- PdGeSe3 (C2/m), T/K = 300: r2SCAN+rVV10 cutoff frequency for 50% of the phonon heat transport in 100 nm grains 65 cm⁻¹, cutoff frequency for 90% of the phonon heat transport in 100 nm grains 115 cm⁻¹
- VP2S6 (P1), T/K = 300: r2SCAN+rVV10 cutoff frequency for 50% of the phonon heat transport in 100 nm grains 66 cm⁻¹, cutoff frequency for 90% of the phonon heat transport in 100 nm grains 134 cm⁻¹
- Mg(VO)2(PO4)2 (P21/c), at 600 K: r2SCAN+U cutoff frequency for 50% of the phonon heat transport in 100 nm grains 88 cm⁻¹, cutoff frequency for 90% of the phonon heat transport in 100 nm grains 393 cm⁻¹
- USrP2S8 (P4_2/mbc), T/K = 300: r2SCAN+rVV10 cutoff frequency for 50% of the phonon heat transport in 100 nm grains 33 cm⁻¹, cutoff frequency for 90% of the phonon heat transport in 100 nm grains 85 cm⁻¹
- Zr3Tl2OF12 (R-3m), T/K = 300: r²SCAN cutoff frequency for 50% of the phonon heat transport in 100 nm grains 89 cm⁻¹, cutoff frequency for 90% of the phonon heat transport in 100 nm grains 364 cm⁻¹
- Rb3Ce2YTe6 (C2/m), at 600 K: r2SCAN+rVV10 cutoff frequency for 50% of the phonon heat transport in 100 nm grains 45 cm⁻¹, cutoff frequency for 90% of the phonon heat transport in 100 nm grains 83 cm⁻¹
- CaNa2P4O12 (P4/nbm), T/K = 600: r²SCAN cutoff frequency for 50% of the phonon heat transport in 100 nm grains 110 cm⁻¹, cutoff frequency for 90% of the phonon heat transport in 100 nm grains 553 cm⁻¹
- Ba3Se2S (C2/c), T/K = 300: r2SCAN+rVV10 cutoff frequency for 50% of the phonon heat transport in 100 nm grains 54 cm⁻¹, cutoff frequency for 90% of the phonon heat transport in 100 nm grains 94 cm⁻¹
- cerium aluminum vanadium sulfide Ce3AlVS7 (P6_3), T/K = 600: r²SCAN cutoff frequency for 50% of the phonon heat transport in 100 nm grains 45 cm⁻¹, cutoff frequency for 90% of the phonon heat transport in 100 nm grains 149 cm⁻¹
- SrPS4 (P-1), T/K = 300: r2SCAN+rVV10 cutoff frequency for 50% of the phonon heat transport in 100 nm grains 35 cm⁻¹, cutoff frequency for 90% of the phonon heat transport in 100 nm grains 147 cm⁻¹
- cesium tin selenide CsSnSe3 (P-1), T/K = 300: r2SCAN+rVV10 cutoff frequency for 50% of the phonon heat transport in 100 nm grains 27 cm⁻¹, cutoff frequency for 90% of the phonon heat transport in 100 nm grains 118 cm⁻¹
- cesium actinium fluoride CsAc3F10 (Fm-3m), T/K = 300: r²SCAN cutoff frequency for 50% of the phonon heat transport in 100 nm grains 34 cm⁻¹, cutoff frequency for 90% of the phonon heat transport in 100 nm grains 146 cm⁻¹
- GeTeSe (P1), at 600 K: r2SCAN+rVV10 cutoff frequency for 50% of the phonon heat transport in 100 nm grains 43 cm⁻¹, cutoff frequency for 90% of the phonon heat transport in 100 nm grains 87 cm⁻¹
- ordered Mg0.75Cd0.25O (Pmmm), T/K = 600: r²SCAN cutoff frequency for 50% of the phonon heat transport in 100 nm grains 121 cm⁻¹, cutoff frequency for 90% of the phonon heat transport in 100 nm grains 402 cm⁻¹
- lithium beryllium phosphide LiBeP (P4/nmm), T/K = 300: r²SCAN cutoff frequency for 50% of the phonon heat transport in 100 nm grains 162 cm⁻¹, cutoff frequency for 90% of the phonon heat transport in 100 nm grains 295 cm⁻¹
- MgO (P63mc), at 300 K: r²SCAN cutoff frequency for 50% of the phonon heat transport in 100 nm grains 213 cm⁻¹, cutoff frequency for 90% of the phonon heat transport in 100 nm grains 393 cm⁻¹
- cesium yttrium zinc telluride CsYZnTe3 (Cmcm), T/K = 300: r2SCAN+rVV10 cutoff frequency for 50% of the phonon heat transport in 100 nm grains 43 cm⁻¹, cutoff frequency for 90% of the phonon heat transport in 100 nm grains 135 cm⁻¹
- monazite-type praseodymium(III) phosphate, T/K = 300: r²SCAN cutoff frequency for 50% of the phonon heat transport in 100 nm grains 70 cm⁻¹, cutoff frequency for 90% of the phonon heat transport in 100 nm grains 225 cm⁻¹
- zinc gallium aluminum selenide ZnGaAlSe4 (I-4), T/K = 600: r²SCAN cutoff frequency for 50% of the phonon heat transport in 100 nm grains 51 cm⁻¹, cutoff frequency for 90% of the phonon heat transport in 100 nm grains 97 cm⁻¹
- orthorhombic perovskite RhNdO3, T/K = 600: r²SCAN cutoff frequency for 50% of the phonon heat transport in 100 nm grains 82 cm⁻¹, cutoff frequency for 90% of the phonon heat transport in 100 nm grains 247 cm⁻¹
- barium magnesium oxide Ba2MgO3 (C2/c), T/K = 300: r²SCAN cutoff frequency for 50% of the phonon heat transport in 100 nm grains 53 cm⁻¹, cutoff frequency for 90% of the phonon heat transport in 100 nm grains 332 cm⁻¹
- strontium niobium oxide Sr5Nb4O15 (P-3c1), T/K = 300: r²SCAN cutoff frequency for 50% of the phonon heat transport in 100 nm grains 59 cm⁻¹, cutoff frequency for 90% of the phonon heat transport in 100 nm grains 275 cm⁻¹
- yttrium magnesium titanium sulfide Y3Mg2TiS8 (R-3m), T/K = 300: r²SCAN cutoff frequency for 50% of the phonon heat transport in 100 nm grains 63 cm⁻¹, cutoff frequency for 90% of the phonon heat transport in 100 nm grains 174 cm⁻¹
- zinc manganese tantalum oxide Zn2MnTa2O8 (C2/c), T/K = 600: r2SCAN+U cutoff frequency for 50% of the phonon heat transport in 100 nm grains 57 cm⁻¹, cutoff frequency for 90% of the phonon heat transport in 100 nm grains 249 cm⁻¹
- ZnSiP (Cm), T/K = 600: r2SCAN+rVV10 cutoff frequency for 50% of the phonon heat transport in 100 nm grains 131 cm⁻¹, cutoff frequency for 90% of the phonon heat transport in 100 nm grains 258 cm⁻¹
- TiMg2SiN4 (Pmn2_1), T/K = 600: r²SCAN cutoff frequency for 50% of the phonon heat transport in 100 nm grains 149 cm⁻¹, cutoff frequency for 90% of the phonon heat transport in 100 nm grains 332 cm⁻¹
- manganese iron chromium oxide Mn2FeCr3O8 (R-3m), T/K = 300: r2SCAN+U cutoff frequency for 50% of the phonon heat transport in 100 nm grains 105 cm⁻¹, cutoff frequency for 90% of the phonon heat transport in 100 nm grains 268 cm⁻¹
- half-Heusler CoZrSb (F-43m), T/K = 300: r²SCAN cutoff frequency for 50% of the phonon heat transport in 100 nm grains 127 cm⁻¹, cutoff frequency for 90% of the phonon heat transport in 100 nm grains 194 cm⁻¹
- Cs2CaH4 (I4/mmm), at 300 K: r²SCAN cutoff frequency for 50% of the phonon heat transport in 100 nm grains 47 cm⁻¹, cutoff frequency for 90% of the phonon heat transport in 100 nm grains 170 cm⁻¹
- cesium potassium gallium antimonide Cs6K3GaSb4 (P6_3/mmc), T/K = 300: r2SCAN+rVV10 cutoff frequency for 50% of the phonon heat transport in 100 nm grains 26 cm⁻¹, cutoff frequency for 90% of the phonon heat transport in 100 nm grains 72 cm⁻¹
- MnGeO (Imm2), T/K = 300: r²SCAN cutoff frequency for 50% of the phonon heat transport in 100 nm grains 71 cm⁻¹, cutoff frequency for 90% of the phonon heat transport in 100 nm grains 229 cm⁻¹
- Ba3SeS2 (P-3m1), T/K = 300: r2SCAN+rVV10 cutoff frequency for 50% of the phonon heat transport in 100 nm grains 60 cm⁻¹, cutoff frequency for 90% of the phonon heat transport in 100 nm grains 99 cm⁻¹